According to DFT (r2SCAN), MnPd₃Cd₂ (space group P2/m) has a net spin moment of 0.00 μ_B/atom. According to DFT (r2SCAN), LaSi₂ (310) (space group P4₃32) has a work function of 3.37 eV. At the DFT (r2SCAN) level, CuSbTe (201) (space group Pnma) shows an E_surf of 0.36 J m-2. At the DFT (r2SCAN) level, Fe3Co2B2 (space group Cmmm) shows a calculated VBM–CBM gap of 0.00 eV. At the r2SCAN+rVV10 level, Bi₂Sc₃SbO₁₂ (space group P2/c) shows an enthalpy of formation of -2.34 eV atom⁻¹. According to r2SCAN+U, Lu₂CuO₄ (space group I4/mmm) has a ρ of 9.65 g/cm^3 and a formation energy ΔEcp relative to the most competing phases of 84 meV/atom. According to the study of adsorption in BEEF-vdW (on RPBE's structures), HfTi₂CN₂ (001) (space group Immm) has a BEEF-vdW ensemble spread of the H* binding energy of 0.13 eV. According to derived from a search for surface states (r2SCAN), Mg₄CdO₅ (space group I4/m) (remark: may differ on a face or cut of like energy) has a semi-local surface gap normalised to the bulk value, Eg,surf/Eg,bulk of 83 %. At the PET-MAD, on structures that it relaxed and DFT didn't level, the (101) surface of TbZr2Te4 (space group C2/m) (remark: on (101), N next to Zr, H to Te and Zr) shows an Ea(NH₃(g) dissociative adsorption, MLIP//MLIP) of 1.05 eV, a ΔE‡(NH₃* dissociation, MLIP//MLIP) of 2.15 eV and a NH₃ dissociation TS energy from a machine-learning potential on structures it optimized of 1.05 eV. According to DFT (r2SCAN), CsSr₂GdSn₁₂O₁₆ (space group P3) (remark: the magnetic order is undecided) has a net spin moment of 0.22 μ_B/atom. At the DFT (r2SCAN) level, Li₆Hf₂TiN₆ (space group P31m) shows an enthalpy of formation of -1.30 eV atom⁻¹. According to DFT (r2SCAN), the (110) surface of Ta2FeCo3Al2 (space group Pn-3m) has an E_surf of 2.68 J m-2.